First-principles data

| crystal | space group | theory | formation energy [eV per atom] |
|---|---|---|---|
| Au$_4$Cd$_3$Sr | No. 156 | r2SCAN meta-GGA | -0.33 |